DFT results

hydroxylated (-111) facet of m-HfO2 bearing 2.3 terminal and 2.3 bridging OH groups plus 2.3 adsorbed H2O per nm², C atom (bonded to 3 H and O) of intact adsorbed MeOH, coverage 0.76 per nm² | PBEsol ΔSCF on r2SCAN+rVV10 geometries (remark: its lab check passed, but had no case like this) | C 1s binding energy (referenced to the vacuum level of the adsorbate-free surface, calibrated to one measured line): 291.89 eV
OH-terminated α-cristobalite SiO2(101) bearing 4.9 single Si–OH groups per square nanometer, C atom (in C13H17O4Zr; bonded to H, 2 C and Zr; C-C 1.49 to 1.53 Å, C-Zr 2.30 Å) of the adsorbed product of the step O-Zr(MeCp)2(OMe)* + O3 → O-Zr(MeCp)(OMe)(MeCpO3)* (earlier: Zr(MeCp)2Me(OMe) binds at O-H and loses Me as CH4), coverage 0.61 per nm² | PBEsol ΔSCF on r2SCAN+rVV10 geometries (remark: its lab check passed, but had no case like this; the product may have lower forms) | C 1s binding energy (referenced to the vacuum level of the adsorbate-free surface, calibrated to one measured line): 289.75 eV